DFT results

With r2SCAN+rVV10, we obtain for AmFrS₂ in No. 166 a mean Bader basin volume V_Bader of Fr of 39.7 Å^3, a mean Bader basin volume V_Bader of Am of 20.7 Å^3 and a mean Bader basin volume V_Bader of S of 31.5 Å^3. With r2SCAN+rVV10, we obtain for S₆Sr₅Y in No. 12 a mean Bader basin volume V_Bader of Sr of 18.7 Å^3, a mean Bader basin volume V_Bader of Y of 15.6 Å^3 and a mean Bader basin volume V_Bader of S of 33.4 Å^3. With r²SCAN, we obtain for GeMg₂Ru in No. 194 a mean Bader basin volume V_Bader of Mg of 6.7 Å^3, a mean Bader basin volume V_Bader of Ru of 33.6 Å^3 and a mean Bader basin volume V_Bader of Ge of 22.9 Å^3. Calculations on Br₆RbScV in No. 163 with r2SCAN+U+rVV10 yield a mean Bader basin volume V_Bader of Rb of 29.1 Å^3, a mean Bader basin volume V_Bader of Sc of 10.3 Å^3, a mean Bader basin volume V_Bader of V of 12.2 Å^3 and a mean Bader basin volume V_Bader of Br of 38.3 Å^3. Calculations on B₃Ba₃InO₉ in No. 148 with r²SCAN yield a mean Bader basin volume V_Bader of Ba of 23.3 Å^3, a mean Bader basin volume V_Bader of In of 11.6 Å^3, a mean Bader basin volume V_Bader of B of 1.6 Å^3 and a mean Bader basin volume V_Bader of O of 15.1 Å^3. With r²SCAN, we obtain for ZrInAl2 in P4/mmm a mean Bader basin volume V_Bader of Zr of 16.8 Å^3, a mean Bader basin volume V_Bader of In of 23.5 Å^3 and a mean Bader basin volume V_Bader of Al of 17.4 Å^3. Calculations on orthorhombic Y2W3O12 in Pbcn with r²SCAN yield a mean Bader basin volume V_Bader of Y of 12.8 Å^3, a mean Bader basin volume V_Bader of W of 12.1 Å^3 and a mean Bader basin volume V_Bader of O of 19.9 Å^3. Calculations on KNpO₃ in No. 62 with r2SCAN+U yield a mean Bader basin volume V_Bader of K of 18.4 Å^3, a mean Bader basin volume V_Bader of Np of 15.2 Å^3 and a mean Bader basin volume V_Bader of O of 15.3 Å^3. Calculations on MgPdCuSi in F-43m with r²SCAN yield a mean Bader basin volume V_Bader of Mg of 5.0 Å^3, a mean Bader basin volume V_Bader of Pd of 19.8 Å^3, a mean Bader basin volume V_Bader of Cu of 14.3 Å^3 and a mean Bader basin volume V_Bader of Si of 16.1 Å^3. Calculations on CaCl₉Cs₃Hg₂ in No. 164 with r2SCAN+rVV10 yield a mean Bader basin volume V_Bader of Cs of 38.3 Å^3, a mean Bader basin volume V_Bader of Ca of 12.6 Å^3, a mean Bader basin volume V_Bader of Hg of 18.9 Å^3 and a mean Bader basin volume V_Bader of Cl of 31.5 Å^3. With r²SCAN, we obtain for AlCuPd₆ in No. 123 a mean Bader basin volume V_Bader of Pd of 16.1 Å^3, a mean Bader basin volume V_Bader of Cu of 11.4 Å^3 and a mean Bader basin volume V_Bader of Al of 6.8 Å^3. With r²SCAN, we obtain for AlCaNaO₇Si₂ in No. 4 a mean Bader basin volume V_Bader of Na of 8.9 Å^3, a mean Bader basin volume V_Bader of Ca of 11.9 Å^3, a mean Bader basin volume V_Bader of Al of 3.5 Å^3, a mean Bader basin volume V_Bader of Si of 2.8 Å^3 and a mean Bader basin volume V_Bader of O of 16.7 Å^3.